gaseous PCl2(SH), name: dichloro(sulfanyl)phosphine by binary-encounter-Bethe (BEB) theory on Hartree-Fock orbitals with an ωB97M-V threshold (remark: not checked against measurements) → total electron-impact ionization cross section at 70 eV 13.0 Å², total electron-impact ionization cross section at 100 eV 12.3 Å², total electron-impact ionization cross section at 200 eV 9.39 Å², total electron-impact ionization cross section at 500 eV 5.32 Å², total electron-impact ionization cross section at 1000 eV 3.17 Å²
gaseous As(SiH3), name: (silyl)arsenic by binary-encounter-Bethe (BEB) theory on Hartree-Fock orbitals with an ωB97M-V threshold (remark: not checked against measurements) → total electron-impact ionization cross section at 70 eV 8.69 Å², total electron-impact ionization cross section at 100 eV 7.91 Å², total electron-impact ionization cross section at 200 eV 5.70 Å², total electron-impact ionization cross section at 500 eV 3.10 Å², total electron-impact ionization cross section at 1000 eV 1.82 Å²
gaseous IrClBr, name: bromochloroiridium by binary-encounter-Bethe (BEB) theory on Hartree-Fock orbitals with an ωB97M-V threshold (remark: not checked against measurements; Hartree-Fock's electronic state may differ from DFT's) → total electron-impact ionization cross section at 70 eV 11.5 Å², total electron-impact ionization cross section at 100 eV 11.1 Å², total electron-impact ionization cross section at 200 eV 8.75 Å², total electron-impact ionization cross section at 500 eV 5.11 Å², total electron-impact ionization cross section at 1000 eV 3.10 Å²
gaseous ZnMe(CH2tBu), name: methyl(neopentyl)zinc by binary-encounter-Bethe (BEB) theory on Hartree-Fock orbitals with an ωB97M-V threshold (remark: not checked against measurements) → total electron-impact ionization cross section at 70 eV 19.1 Å², total electron-impact ionization cross section at 100 eV 18.7 Å², total electron-impact ionization cross section at 200 eV 15.1 Å², total electron-impact ionization cross section at 500 eV 9.13 Å², total electron-impact ionization cross section at 1000 eV 5.64 Å²
gaseous InMeI2, name: diiodo(methyl)indium by binary-encounter-Bethe (BEB) theory on Hartree-Fock orbitals with an ωB97M-V threshold (remark: not checked against measurements) → total electron-impact ionization cross section at 70 eV 16.9 Å², total electron-impact ionization cross section at 100 eV 15.8 Å², total electron-impact ionization cross section at 200 eV 11.9 Å², total electron-impact ionization cross section at 500 eV 6.83 Å², total electron-impact ionization cross section at 1000 eV 4.12 Å²
gaseous Si(NMe2)3(OH), name: tris(dimethylamino)(hydroxy)silane by binary-encounter-Bethe (BEB) theory on Hartree-Fock orbitals with an ωB97M-V threshold (remark: not checked against measurements) → total electron-impact ionization cross section at 70 eV 27.1 Å², total electron-impact ionization cross section at 100 eV 26.7 Å², total electron-impact ionization cross section at 200 eV 21.5 Å², total electron-impact ionization cross section at 500 eV 12.7 Å², total electron-impact ionization cross section at 1000 eV 7.73 Å²
gaseous NbOCl, name: chlorooxoniobium by binary-encounter-Bethe (BEB) theory on Hartree-Fock orbitals with an ωB97M-V threshold (remark: not checked against measurements; Hartree-Fock's electronic state may differ from DFT's) → total electron-impact ionization cross section at 70 eV 9.20 Å², total electron-impact ionization cross section at 100 eV 8.99 Å², total electron-impact ionization cross section at 200 eV 7.22 Å², total electron-impact ionization cross section at 500 eV 4.29 Å², total electron-impact ionization cross section at 1000 eV 2.61 Å²
gaseous SiPhF3, name: trifluoro(phenyl)silane by binary-encounter-Bethe (BEB) theory on Hartree-Fock orbitals with an ωB97M-V threshold (remark: not checked against measurements) → total electron-impact ionization cross section at 70 eV 15.8 Å², total electron-impact ionization cross section at 100 eV 16.0 Å², total electron-impact ionization cross section at 200 eV 13.5 Å², total electron-impact ionization cross section at 500 eV 8.30 Å², total electron-impact ionization cross section at 1000 eV 5.14 Å²
gaseous GeCl2(NHMe2), name: dichloro(dimethylamine)germanium by binary-encounter-Bethe (BEB) theory on Hartree-Fock orbitals with an ωB97M-V threshold (remark: not checked against measurements) → total electron-impact ionization cross section at 70 eV 17.4 Å², total electron-impact ionization cross section at 100 eV 16.7 Å², total electron-impact ionization cross section at 200 eV 13.0 Å², total electron-impact ionization cross section at 500 eV 7.46 Å², total electron-impact ionization cross section at 1000 eV 4.48 Å²
gaseous GaCl(NMe2), name: chloro(dimethylamido)gallium by binary-encounter-Bethe (BEB) theory on Hartree-Fock orbitals with an ωB97M-V threshold (remark: not checked against measurements) → total electron-impact ionization cross section at 70 eV 13.6 Å², total electron-impact ionization cross section at 100 eV 13.2 Å², total electron-impact ionization cross section at 200 eV 10.6 Å², total electron-impact ionization cross section at 500 eV 6.39 Å², total electron-impact ionization cross section at 1000 eV 3.95 Å²
gaseous CaH2, name: calcium dihydride by binary-encounter-Bethe (BEB) theory on Hartree-Fock orbitals with an ωB97M-V threshold (remark: not checked against measurements) → total electron-impact ionization cross section at 70 eV 5.40 Å², total electron-impact ionization cross section at 100 eV 4.67 Å², total electron-impact ionization cross section at 200 eV 3.15 Å², total electron-impact ionization cross section at 500 eV 1.63 Å², total electron-impact ionization cross section at 1000 eV 0.942 Å²
gaseous nOctSH, name: 1-octanethiol by binary-encounter-Bethe (BEB) theory on Hartree-Fock orbitals with an ωB97M-V threshold (remark: not checked against measurements) → total electron-impact ionization cross section at 70 eV 24.7 Å², total electron-impact ionization cross section at 100 eV 23.9 Å², total electron-impact ionization cross section at 200 eV 18.8 Å², total electron-impact ionization cross section at 500 eV 10.9 Å², total electron-impact ionization cross section at 1000 eV 6.58 Å²
gaseous VCl3(SH), name: trichloro(sulfanyl)vanadium by binary-encounter-Bethe (BEB) theory on Hartree-Fock orbitals with an ωB97M-V threshold (remark: not checked against measurements; its ionization threshold is unsure; Hartree-Fock's electronic state may differ from DFT's) → total electron-impact ionization cross section at 70 eV 15.1 Å², total electron-impact ionization cross section at 100 eV 14.7 Å², total electron-impact ionization cross section at 200 eV 11.6 Å², total electron-impact ionization cross section at 500 eV 6.76 Å², total electron-impact ionization cross section at 1000 eV 4.09 Å²
gaseous Al(hfac), name: (hexafluoroacetylacetonato)aluminium by binary-encounter-Bethe (BEB) theory on Hartree-Fock orbitals with an ωB97M-V threshold (remark: not checked against measurements) → total electron-impact ionization cross section at 70 eV 16.4 Å², total electron-impact ionization cross section at 100 eV 17.2 Å², total electron-impact ionization cross section at 200 eV 15.3 Å², total electron-impact ionization cross section at 500 eV 9.88 Å², total electron-impact ionization cross section at 1000 eV 6.25 Å²
gaseous Si(nBu)Cl2, name: butyldichlorosilicon by binary-encounter-Bethe (BEB) theory on Hartree-Fock orbitals with an ωB97M-V threshold (remark: not checked against measurements) → total electron-impact ionization cross section at 70 eV 19.4 Å², total electron-impact ionization cross section at 100 eV 18.7 Å², total electron-impact ionization cross section at 200 eV 14.6 Å², total electron-impact ionization cross section at 500 eV 8.40 Å², total electron-impact ionization cross section at 1000 eV 5.05 Å²
gaseous WCl3, name: tungsten trichloride by binary-encounter-Bethe (BEB) theory on Hartree-Fock orbitals with an ωB97M-V threshold (remark: not checked against measurements; Hartree-Fock's electronic state may differ from DFT's) → total electron-impact ionization cross section at 70 eV 13.7 Å², total electron-impact ionization cross section at 100 eV 13.2 Å², total electron-impact ionization cross section at 200 eV 10.3 Å², total electron-impact ionization cross section at 500 eV 5.99 Å², total electron-impact ionization cross section at 1000 eV 3.61 Å²